[DFT (r2SCAN)] tetragonal WIn₄O₅ in I4̄: mean atomic volume = 19.7 A^3/atom
[DFT (r2SCAN)] tetragonal RuTiO₄ in P4/mmm: mean atomic volume = 9.2 A^3/atom